Computed values

* wurtzite Al₀.₆₇Sc₀.₃₃N(0001) film sandwiched between Ti-terminated TiN(111) electrodes under short-circuit conditions, 8 cation planes thick, ordered alloy with zigzag chains of the rarer cation, rock-salt TiN strained to fit the film, single domain, with Ga in place of all the outermost cations at its top interface: LDA on r²SCAN+rVV10 geometries (remark: not checked against measurements; the electrode is strained by up to 5.6%; an interface reacted; carriers spilled into the film in r2SCAN+rVV10, so barriers and fields reflect a pinned band edge, not the interface) ΔΦ_Bn (mean of top and bottom interfaces, up minus down polarization) -0.07 eV
* RuAl(110)/Pca2_1-Hf₀.₅Zr₀.₅O₂(001)/RuAl(110) heterostructure under short-circuit boundary conditions, 8 cation planes thick, ordered alloy, CsCl-type RuAl strained to fit the film, abrupt single-domain model, polarization counted from cubic fluorite, with 1/2 O removed and 1/2 F added for each outermost cation at its top interface: RPBE on r²SCAN+rVV10 geometries (remark: not checked against measurements) ΔΦ_Bn (mean of top and bottom interfaces, up minus down polarization) 0.34 eV, energy of the up-polarized state relative to the down-polarized state -0.23 J/m^2